With r2SCAN+D3(BJ), we obtain for the (001) surface plane of ordered SrSe₀.₈Te₀.₂ in I4/m (12.6-Å-thick slab) an IP of 4.7 eV.

Calculations on the (001) surface plane of pyrite-type iron ditelluride (9.3-Å-thick slab) with GGA-PBEsol yield an IP of 4.6 eV.